{"compound": "Pt2CuGa(1 0 0)", "space_group": "I4/mmm, no. 139", "system": "6.0-Å-thick slab", "method": "r2SCAN+SOC", "D(E) averaged from about 0.2 eV below to about 0.2 eV above E_F [states/eV per atom]": 0.388}
{"compound": "RbAg2Cl3(0 1 0)", "space_group": "Immm, no. 71", "system": "8.2-Å-thick slab", "method": "HSE06 hybrid DFT", "surface energy σ [J/m²]": 0.13}
{"compound": "Ta3B4", "space_group": "Immm", "system": "Pb substituting for Ta (7-fold site), 1 in 15", "method": "r2SCAN meta-GGA", "unit-cell edge length a [Å]": 3.114, "unit-cell parameter b [Å]": 3.333, "length of lattice vector c [Å]": 14.18, "average distance from the dopant site to its 7 nearest neighbors [Å]": 2.576, "volumetric strain based on volume per atom [%]": 2.018}
{"compound": "V2TiO5", "space_group": "Cmcm, no. 63", "method": "HSE06 hybrid DFT", "calculated band gap [eV]": 1.84}
{"compound": "WFe2Ni", "space_group": "P4/mmm", "system": "Al substituting for Fe, 1 in 16", "method": "r2SCAN meta-GGA", "length of lattice vector c [Å]": 3.687, "average distance from the dopant site to its 12 nearest neighbors [Å]": 2.605, "volumetric strain based on volume per atom [%]": 1.072}
{"compound": "ScTiCo2(1 1 0)", "space_group": "Fm-3m, no. 225", "system": "8.5-Å-thick slab", "method": "DFT (PBEsol)", "average distance from each atom to its closest neighbor [Å]": 2.444, "slab thickness between the outermost nuclei [Å]": 6.918, "shortest nearest-neighbor distance [Å]": 2.349}
{"compound": "CaZnSn", "system": "(001) film, about 8 Å thick (on the ordered crystal's own axes), with Cd for the outermost Ca", "method": "WC", "workfunction [eV]": 3.99}
{"compound": "Ti3Ir2Zn3", "space_group": "P-62m", "system": "(10-10) surface, 12.0 Å film", "method": "r2SCAN meta-GGA", "calculated band gap [eV]": 0.00}
{"compound": "NiSn2", "space_group": "Pnma, no. 62", "method": "OFR2", "calculated band gap [eV]": 0.00}
{"compound": "La2Zn6SiGe", "space_group": "Amm2, no. 38", "method": "DFT (PBEsol)", "aggregate compressional wave velocity V_P [km/s]": 4.841, "transverse sound velocity v_t of the polycrystalline aggregate [km/s]": 2.864, "Debye temperature Θ_D from the average sound velocity [K]": 357.5}
{"compound": "ZrTiPt2Si2", "space_group": "Pmc2_1, no. 26", "system": "substitutional Ni on the Pt site (next to 2 Pt, 4 Si, 4 Ti and 2 Zr), substitution level 1/8", "method": "r2SCAN meta-GGA", "substitution energy [eV]": 0.73}
{"compound": "SiSn", "space_group": "Pnnm", "system": "(001) surface, 10.6 Å film, hydrogen-capped", "method": "HSE06 hybrid DFT", "calculated direct band gap [eV]": 1.732, "surface energy γ relative to the bulk crystal and gas-phase H2 [J/m²]": 0.265}
{"compound": "BaSrAl4", "space_group": "F-43m", "system": "La substituting for Sr, 1 in 4", "method": "HSE06 hybrid DFT", "substitution energy [eV]": -0.97}
{"compound": "Cu2AgAuGa4O8", "space_group": "C2/m", "method": "r2SCAN meta-GGA", "directionally averaged hole effective mass (harmonic mean) [m₀]": 0.888, "mixing enthalpy with respect to R-3m AgAu3Ga4O8 and R-3m Cu3AgGa4O8 [meV per atom]": 0.401}
{"compound": "Zr2Sn", "space_group": "P63/mmc", "system": "(10-10) surface, 8.7 Å film", "method": "HSE06 hybrid DFT", "calculated band gap [eV]": 0.00}
{"compound": "Au6Ag5Ge(0 1 0)", "space_group": "C2/m, no. 12", "system": "8.6-Å-thick slab", "method": "HSE12s", "D(E) averaged from about 0.2 eV below to about 0.2 eV above E_F [states/eV per atom]": 0.293}
{"compound": "AgAu2InSb2", "space_group": "P-4m2, no. 115", "method": "DFT (PBEsol)", "D(E) averaged from about 0.4 eV below to about 0.4 eV above E_F [states/eV per atom]": 0.367}
{"compound": "PdNb2Te4Se2", "space_group": "Cm, no. 8", "method": "r2SCAN+rVV10", "D(E) averaged from about 0.4 eV below to about 0.4 eV above E_F [states/eV per atom]": 0.255, "mixing enthalpy with respect to C2/m PdNb2Se6 and C2/m PdNb2Te6 [meV per atom]": 1.652}
{"compound": "Ti2Si", "space_group": "I4/mcm, no. 140", "method": "TM", "D(E) averaged from about 0.4 eV below to about 0.4 eV above E_F [states/eV per atom]": 0.604}
{"compound": "YFeF6", "space_group": "C2/m", "system": "(100) surface, 10.5 Å film", "method": "DFT-LDA", "remark": "doubtful: it includes the strain energy of another functional's geometry", "surface energy σ [J/m²]": 1.06}
{"compound": "CaRu6P4", "space_group": "P-6m2, no. 187", "system": "neutral P vacancy (9-fold site), supercell size: 33 atoms", "method": "r2SCAN meta-GGA", "average outward relaxation of the first-neighbor shell around the defect [Å]": -0.131, "largest displacement magnitude among host-lattice atoms [Å]": 0.335}
{"compound": "LiFeSn2O6", "space_group": "R3, no. 146", "method": "MS-B86bl", "E_form [eV atom⁻¹]": -1.51}
{"compound": "CaLaAsSe(11-20)", "space_group": "R3m, no. 160", "system": "10.7-Å-thick slab", "method": "optB88-vdW", "electron affinity [eV]": 3.28}
{"compound": "Cu2SnBr6", "system": "freestanding sheet", "method": "r2SCAN meta-GGA", "unit-cell edge length a [Å]": 6.768, "separation of the outermost nuclei along the surface normal [Å]": 3.100}
{"compound": "RhSb", "system": "slab model of the (001) surface, ~10 Å thick, outermost Sb replaced by As", "method": "HISS", "remark": "doubtful", "D(E) averaged from about 0.2 eV below to about 0.2 eV above E_F [states/eV per atom]": 0.323}
{"compound": "Pt2Pd5Al", "space_group": "Pbam, no. 55", "system": "neutral Pd antisite on the Al site, 32-atom cell, chemical potentials of the pure elements", "method": "DFT (PBEsol)", "E_form [eV]": 2.62}
{"compound": "HfPtPdCu(1 0 0)", "space_group": "I-4m2, no. 119", "system": "5.9-Å-thick slab", "method": "DFT (PBEsol)", "surface energy σ [J/m²]": 2.34}
{"compound": "TaNb2WS8", "space_group": "Pmm2, no. 25", "system": "substitutional Cl on the S site (next to 1 Nb and 2 Ta), substitution level 1/16", "method": "GFN1-xTB (tight binding)", "D(E) averaged from about 0.4 eV below to about 0.4 eV above E_F [states/eV per atom]": 0.614}
{"compound": "SrPt2In3(1 1 0)", "space_group": "Cmcm, no. 63", "system": "13.5-Å-thick slab", "method": "HSE06 hybrid DFT", "workfunction [eV]": 2.65}
{"compound": "AgCu9(1 0 0)", "space_group": "C2/m, no. 12", "system": "12.1-Å-thick slab", "method": "r2SCAN+D4", "workfunction [eV]": 4.29}
{"compound": "In3CuAl3Ge2", "space_group": "P-62m", "method": "r2SCAN meta-GGA", "reflectance R at λ = 589 nm [%]": 79.70, "real refractive index (589 nm)": 2.794, "k (589 nm)": 6.377, "real refractive index (193 nm)": 0.330, "k (193 nm)": 2.233}
{"compound": "MgCdSSe(0 1 0)", "space_group": "Pmc2_1, no. 26", "system": "21.5-Å-thick slab", "method": "r2SCAN+D4", "electron affinity [eV]": 4.15}